Computed values

We ran r²SCAN on MnFeNi6 in P4/mmm and found that its net magnetic moment μ is 1.35 μB/atom.
We ran r²SCAN on Ti4InC in Cmcm and found that its net magnetic moment μ is 0.00 μB/atom.
When MnAsO4 in Cmmm is calculated with r2SCAN+U, the net magnetic moment μ is 0.00 μB/atom.
We ran r²SCAN on Sc5Ni2Ag in I4/mcm and found that its net magnetic moment μ is 0.07 μB/atom.
We ran r²SCAN on Rb2LiGdF6 in Fm-3m and found that its net magnetic moment μ is 0.70 μB/atom.
When IrV5Te12 in Cm is calculated with r2SCAN+rVV10, the net magnetic moment μ is 0.35 μB/atom.
When UMnAl2 in Cmcm is calculated with r²SCAN, the net magnetic moment μ is 0.29 μB/atom.
When ZnNiCr4O8 in Cm is calculated with r2SCAN+U, the net magnetic moment μ is 0.00 μB/atom.
When Ti3VS4 in P2/m is calculated with r²SCAN, the net magnetic moment μ is 0.11 μB/atom.
When CsRb2NpCl8 in P2/m is calculated with r2SCAN+rVV10, the net magnetic moment μ is 0.28 μB/atom.
When Cr3Ni6Rh2 in P-1 is calculated with r²SCAN, the net magnetic moment μ is 0.00 μB/atom.
When ZrMn2Ni9 in P4/mmm is calculated with r²SCAN, the net magnetic moment μ is 0.94 μB/atom.
We ran r²SCAN on Pd15PtCu4 in P4/mmm and found that its net magnetic moment μ is 0.14 μB/atom.
When CrAs in P63/mmc is calculated with r²SCAN, the net magnetic moment μ is 0.00 μB/atom. In the lab, CrAs (zincblende, F-43m) shows a saturation moment per atom of 1.5 μB (film, 300 K, epitaxial on GaAs(001), field in plane, SQUID magnetometry).
We ran r2SCAN+rVV10 on Tl3Br7F in Cm and found that its net magnetic moment μ is 0.08 μB/atom.
When Y6AuTe2 in Pnma is calculated with r2SCAN+rVV10, the net magnetic moment μ is 0.07 μB/atom.
We ran r2SCAN+rVV10 on Cs2NpBr8 in C2/m and found that its net magnetic moment μ is 0.27 μB/atom.
We ran r²SCAN on Ti3Fe2Ru in P4/mmm and found that its net magnetic moment μ is 0.00 μB/atom.
We ran r2SCAN+rVV10 on CsRhPuS3 in P2_1/m and found that its net magnetic moment μ is 0.00 μB/atom.
When CaFeSn2O6 in P42/nmc is calculated with r2SCAN+U, the net magnetic moment μ is 0.40 μB/atom.
We ran r²SCAN on K2BaCu(NO2)6 in Fmmm and found that its net magnetic moment μ is 0.05 μB/atom.
We ran r²SCAN on Ti3Ni2Pt in P2/m and found that its net magnetic moment μ is 0.29 μB/atom.
We ran r²SCAN on Ag6NbF12 in R-3 and found that its net magnetic moment μ is 0.05 μB/atom.
When Sr2GdTaO6 in C2/m is calculated with r²SCAN, the net magnetic moment μ is 0.70 μB/atom.
When YCoC2 in Cc is calculated with r²SCAN, the net magnetic moment μ is 0.00 μB/atom.
We ran r2SCAN+U on BeCr2PaO6 in P1 and found that its net magnetic moment μ is 0.00 μB/atom.
When NiRu2Pt2 in I4/mmm is calculated with r²SCAN, the net magnetic moment μ is 0.27 μB/atom.
When BaTi2As2 in I4/mmm is calculated with r²SCAN, the net magnetic moment μ is 0.00 μB/atom.
When Fe4NiRh in C2/m is calculated with r²SCAN, the net magnetic moment μ is 2.26 μB/atom.
We ran r2SCAN+rVV10 on Cs2KGdAt6 in Fm-3m and found that its net magnetic moment μ is 0.70 μB/atom.
We ran r²SCAN on Sc3Co2Si3 in Cmcm and found that its net magnetic moment μ is 0.00 μB/atom.
We ran r²SCAN on YScS in P3m1 and found that its net magnetic moment μ is 0.00 μB/atom.